Simulation summary

compound; symmetry; theory; result
Li2SnSe3; Cc, no. 9; a switching path (energies and Berry phases in r2SCAN+rVV10); intrinsic coercive field 42.1 MV/cm
ThMg2C2; P-3m1; HSE06+D3; static dielectric constant ε0 37.4
Mg3Sb; Pm-3m, no. 221; r2SCAN, harmonic; "frequency of the lowest-lying optic mode at the Brillouin-zone centre (r²SCAN, imaginary taken as negative) 108 1/cm; highest zone-centre mode frequency from r²SCAN, neglecting LO–TO splitting 246 1/cm; lowest phonon frequency at cell-doubling wave vectors from r2SCAN (negative values denote imaginary modes) 64 1/cm; r²SCAN minimum phonon frequency (negative if imaginary, otherwise set to 0) 0 1/cm; maximum phonon frequency (r2SCAN) 278 1/cm; ⟨ωph⟩ (r2SCAN) 152 1/cm"
stannite Cu2ZnGeS4; -; self-consistent phonons (a learned potential corrected by r2SCAN, on DFT's structure as the potential relaxed it when warm); "vibrational free energy at room temperature from SCPH with an r2SCAN-corrected potential -7.4 meV atom⁻¹; mean atomic volume at room temperature by SCPH with an r²SCAN-corrected machine-learned force field 18.72 Å³/atom; vibrational anharmonicity σ at room temperature calculated by SCPH with an r2SCAN-corrected machine-learning force field 0.27; anharmonicity score at room temperature for classical nuclei from SCPH with an r²SCAN-corrected ML potential 0.26"
Ca2IrI; R-3m, no. 166; r2SCAN+rVV10; V/N 28.1 Å³/atom
Li2SnF4; Immm, no. 71; r2SCAN+rVV10; E_form -2.79 eV/atom
Pd6PbSe2; I4mm, no. 107; anisotropic Eliashberg theory in PBEsol; superconducting transition temperature from anisotropic Eliashberg theory 0.4 K
Al4Si7P5; P-4m2, no. 115; DFT (r2SCAN); total magnetic moment per atom 0.00 μB/atom